Computed values

Compound, Symmetry, Case, Theory, Total magnetic moment per atom [μB per atom]
Pt4Ni, I4/m, "(110) surface, 12.9 Å film", hybrid DFT (HSE06), 0.61